Calculated properties

| formula | system | theory | remark | isotropic hyperfine parameter for ⁶⁹Ga [MHz] | ⁶⁹Ga principal hyperfine coupling (smallest in magnitude) [MHz] | intermediate-magnitude ⁶⁹Ga A-tensor principal component [MHz] | principal ⁶⁹Ga HFCC (largest in magnitude) [MHz] |
|---|---|---|---|---|---|---|---|
| amorphous InGaZnO4 (cooled at 3 K/ps) | Ga atom (neighbours O at 1.79, 1.80 and 1.87 Å; nearest metal Zn at 2.87 Å; 1.6 Å from the defect) with the most spin in its sphere at an O vacancy (charge +1; the missing O was bonded to 2 In, 1 Ga and 1 Zn; nearest metals Ga at 1.6 Å, Zn at 2.0 Å, In at 2.1 Å, In at 2.5 Å and Zn at 3.3 Å) | r2SCAN | not checked against measurements; a learned potential made the glass; this method's Ga and In couplings were 30 to 70% too small in two measured radicals; the isotropic part lacks core polarization; this form is never the stable one in HSE06 | 542 | 489 | 494 | 642 |